Simulation summary

| formula | space group | system | theory | result |
|---|---|---|---|---|
| Sc3SiC | Pm-3m | substitutional germanium on the silicon site, 1 in 8 | r2SCAN+rVV10 | electronic DOS in a window of about ±0.4 eV centered on the Fermi energy 0.419 states/eV per atom |
| Hf3ZrCo2 | Pmc21 | Au substituting for Co (next to 5 Hf and 2 Zr), 1 in 8 | DFT (r2SCAN) | electronic DOS in a window of about ±0.4 eV centered on the Fermi energy 0.654 states/eV per atom |
| Sc2Co2GeSi | P4mm | - | DFT (r2SCAN) | electronic DOS in a window of about ±0.4 eV centered on the Fermi energy 0.609 states/eV per atom; VRH shear modulus G 77.23 GPa; isotropic Young's modulus in the Voigt–Reuss–Hill (VRH) scheme 192.0 GPa; single-crystal elastic constant C11 228.6 GPa; single-crystal elastic constant C12 84.76 GPa; single-crystal elastic constant C13 76.09 GPa |
| In6P2As3Sb | P3m1 | neutral In vacancy (site 2 of 6), 36-atom cell | BEEF-vdW | electronic DOS in a window of about ±0.4 eV centered on the Fermi energy 0.537 states/eV per atom |
| WRh2 | Fmmm | - | hybrid DFT (HSE06) | electronic DOS in a window of about ±0.4 eV centered on the Fermi energy 0.533 states/eV per atom |
| SrY2S3 | P-3m1 | substitutional selenium on the sulfur site (next to 6 Y), 1 in 12 | DFT (LDA) | electronic DOS in a window of about ±0.4 eV centered on the Fermi energy 0.333 states/eV per atom |
| BaIrSnGe | P4/nmm | substitutional palladium on the iridium site, 1 in 8 | DFT (PBEsol) | electronic DOS in a window of about ±0.4 eV centered on the Fermi energy 0.513 states/eV per atom |
| Nb6SnS8 | P-3 | substitutional selenium on the sulfur site (4-fold site), 1 in 24 | HSE03 | electronic DOS in a window of about ±0.4 eV centered on the Fermi energy 0.164 states/eV per atom |